{"formula": "Fe₄CoAl₂", "sg": "R3̄m, #166", "xc": "EAM (force field)", "lowest optical phonon at the zone centre (negative if imaginary) [cm⁻¹]": 150.2}
{"formula": "ZrPtGa₂", "sg": "Pnma, #62", "xc": "GGA-PBEsol", "lowest optical phonon at the zone centre (negative if imaginary) [cm⁻¹]": 60.50}
{"formula": "TaMo₈", "sg": "I4/mmm, #139", "xc": "PET-MAD-S 1.6 (machine-learned potential)", "lowest optical phonon at the zone centre (negative if imaginary) [cm⁻¹]": 101.8}
{"formula": "Mo₂AsS₂", "sg": "P2₁/m, #11", "xc": "GGA-PBEsol", "lowest optical phonon at the zone centre (negative if imaginary) [cm⁻¹]": 110.5}